Calculated properties

compound, system, method, remark, (+1/0) charge transition level above the VBM of amorphous InGaZn4O7 [eV]
interstitial O near the interface of amorphous Al2O3 on amorphous InGaZn4O7, "1.4 Å into the amorphous Al2O3 from interface 2, bonded to 2 Al + 1 In at charge +1, bonded to 2 Al + 1 In at charge -2", HISS, one site in one model; the defect moves or rebonds away from this site; the same calculation in HSE06 missed its lab check, 1.30